Computed values

| compound | symmetry | system | method | result |
|---|---|---|---|---|
| W2FeB2 | Immm | - | r2SCAN | modulus of rigidity (G) 200 GPa; Young's modulus (Y) 496 GPa |
| Cl7 Re6 Se8 Tl5 | R3c, rhombohedral | - | r²SCAN+rVV10 | magnetic moment per atom 0.00 Bohr magnetons per atom |
| titanium boride (Ti3B4) | Immm, orthorhombic | - | r2SCAN | volume per atom 9.7 Å³/atom |
| As1 Sc3 Te2(01-18) surface | R-3m, rhombohedral | - | r²SCAN+rVV10 | γ_surf 0.95 J m-2 |
| Sr2AlNbO6 | Fm-3m | - | an optimally tuned hybrid with spin-orbit coupling | calculated bandgap 5.19 eV |
| Er-Cu-Ga compound Er3CuGa3 | C2/m, monoclinic | (20-1) surface plane | RPBE | E_ads(C) from RPBE 1.98 eV |
| In5Bi3 | I4/mcm | - | PBEsol | modulus of rigidity (G) 7 GPa; Young's modulus (Y) 21 GPa |
| ThCr2Si2-type SrPd2Sb2(103) surface | I4/mmm, tetragonal | - | r2SCAN | vacuum work function 3.88 eV |
| gallium tin telluride (Ga2SnTe) | I-42d, tetragonal | - | HSE06 with spin-orbit coupling | offset of the lowest direct bandgap above the fundamental bandgap (HSE06 hybrid functional with spin–orbit interaction) 0.00 eV; HSE06 energy gap without minus with spin-orbit interaction 0.20 eV |
| LiRh3 | Imm2 | (001) surface | r2SCAN | γ_surf 2.10 J m-2 |
| rock-salt LaSb | Fm-3m | (100) surface | r²SCAN+rVV10 | γ_surf 0.68 J m-2 |
| Ga2 Ge1 Te1 | I-42d, tetragonal | - | r²SCAN+rVV10 | CBM effective mass 0.06 m_0 |